Calculated properties

| Formula | Space group | Functional | Volume per atom [A^3/atom] |
|---|---|---|---|
| LiScPt2 | Fm-3m | DFT-PBEsol | 15.2 |
| MgCu4P2 | P42/mnm, #136 | DFT-r2SCAN | 13.5 |